DFT results

Compound  Symmetry  System  Method  Remark  ¹³C hyperfine tensor eigenvalue with the smallest absolute value [MHz]  Middle principal component of the carbon-13 HFC tensor (ordered by magnitude) [MHz]  ¹³C hyperfine tensor eigenvalue with the largest absolute value [MHz]  Core-polarization correction to the ¹³C Fermi-contact hyperfine coupling [MHz]
3C-silicon carbide  F-43m  hydrogen interstitial, 3C polytype, charge 0, spin 1/2, about Cs symmetry, nucleus: C with 4 Si at 1.89 Å, 6.11 Å from the atom with the most spin, mean of 3 alike  HSE  this charge is never the stable one; the cell is far too small for this state  12.5  12.5  12.6  0.41
diamond (carbon)  -  magnesium at a substitutional site, charge +1, spin 3/2, about Td symmetry, nucleus: C with 4 C at 1.52 to 1.54 Å, 3.69 Å from the atom with the most spin, mean of 12 alike  HSE  -  1.23  1.36  3.01  -0.43